{"formula": "Ba2WO5", "sg": "Pnma", "case": "Pb replacing W, 1 in every 4 substituted", "xc": "r²SCAN", "remark": "doubtful: the cells may differ in a second way, such as a distortion that only some of them made, so their differences needn't come from the stated change", "⟨dNN⟩ (dopant site, 6-fold coordination) [Å]": 2.245}
{"formula": "Li5HF4", "sg": "R-3m", "case": "Pd replacing Li (site 2 of 3), 1 in every 20 substituted", "xc": "r²SCAN", "remark": "doubtful: the result may have an error that comes from the set-up or the analysis", "⟨dNN⟩ (dopant site, 6-fold coordination) [Å]": 2.134}
{"formula": "Ag3PSe4", "sg": "Pmn21", "case": "Mo substituting for Ag (site 2 of 2), 1 in 12", "xc": "r²SCAN", "⟨dNN⟩ (dopant site, 6-fold coordination) [Å]": 2.768, "lattice volume change on a per-atom basis [%]": 3.291}
{"formula": "NbMo2Se4Te2", "case": "Cr replacing Mo (next to 6 Se) in a sheet, 1 in every 6 substituted", "xc": "r²SCAN", "⟨dNN⟩ (dopant site, 6-fold coordination) [Å]": 2.456}
{"formula": "ramsdellite-type titanium dioxide", "case": "La replacing Ti, 1 in every 8 substituted", "xc": "HSE06", "⟨dNN⟩ (dopant site, 6-fold coordination) [Å]": 2.413, "lattice volume change on a per-atom basis [%]": 13.23}
{"formula": "Fe3Al2Si3", "sg": "P-1", "case": "Br substituting for Si (6-fold site), 1 in 12", "xc": "r²SCAN", "remark": "doubtful: the result may have an error that comes from the set-up or the analysis", "⟨dNN⟩ (dopant site, 6-fold coordination) [Å]": 2.540}
{"formula": "Ba4RhO6", "sg": "I4/mmm", "case": "Sr replacing Ba (6-fold site), 1 in every 12 substituted", "xc": "r²SCAN", "remark": "doubtful: the cell, or its vacuum, may be too small for this result", "⟨dNN⟩ (dopant site, 6-fold coordination) [Å]": 2.674}
{"formula": "hexagonal barium titanate", "case": "vanadium replacing Ti (site 1 of 2), 1 in every 6 substituted", "xc": "r²SCAN", "remark": "doubtful: the cell's symmetry or starting geometry may have kept it from a lower structure", "⟨dNN⟩ (dopant site, 6-fold coordination) [Å]": 1.960}
{"formula": "Ba2LaNbO6", "sg": "C2/m", "case": "Cd replacing Nb, 1 in every 4 substituted", "xc": "r²SCAN", "remark": "doubtful: two programs disagree under PBEsol", "⟨dNN⟩ (dopant site, 6-fold coordination) [Å]": 2.121}
{"formula": "SnF3", "sg": "Fm-3m", "case": "Al substituting for Sn (site 2 of 2), 1 in 8", "xc": "PBEsol", "⟨dNN⟩ (dopant site, 6-fold coordination) [Å]": 1.861, "lattice volume change on a per-atom basis [%]": -21.19}
{"formula": "Ca3V2O8 (calcium orthovanadate)", "sg": "C2/m", "case": "Fe replacing Ca (site 1 of 2), 1 in every 12 substituted", "xc": "HSE06", "remark": "doubtful: the cell's symmetry or starting geometry may have kept it from a lower structure", "⟨dNN⟩ (dopant site, 6-fold coordination) [Å]": 2.221}
{"formula": "Hf2Zr2Ti3N7", "sg": "R3m", "case": "Pb replacing Ti (site 3 of 3), x_Pb = 16.7%", "xc": "r²SCAN", "remark": "doubtful: the cells may differ in a second way, such as a distortion that only some of them made, so their differences needn't come from the stated change", "⟨dNN⟩ (dopant site, 6-fold coordination) [Å]": 2.963}
{"formula": "rock-salt PbTe", "sg": "Fm-3m", "case": "Zn substituting for Pb, 1 in 16", "xc": "r²SCAN", "remark": "doubtful: a label or description may not fit the structure that was computed", "⟨dNN⟩ (dopant site, 6-fold coordination) [Å]": 3.192}
{"formula": "Fr2AgBiCl6", "sg": "Fm-3m", "case": "Mg replacing Bi, 1 in every 4 substituted", "xc": "r²SCAN", "remark": "doubtful: a reported test of magnetic order or of stability may not show what is said of it", "⟨dNN⟩ (dopant site, 6-fold coordination) [Å]": 2.561}
{"formula": "La4Ti3O12", "sg": "R-3", "case": "Ba substituting for La (6-fold site), 1 in 12", "xc": "r²SCAN", "remark": "doubtful: a label or description may not fit the structure that was computed", "⟨dNN⟩ (dopant site, 6-fold coordination) [Å]": 2.677}
{"formula": "MoN (molybdenum mononitride)", "sg": "P6_3/mmc", "case": "As replacing Mo (site 1 of 2), 1 in every 16 substituted", "xc": "r²SCAN", "remark": "doubtful: the result may have an error that comes from the set-up or the analysis", "⟨dNN⟩ (dopant site, 6-fold coordination) [Å]": 2.364}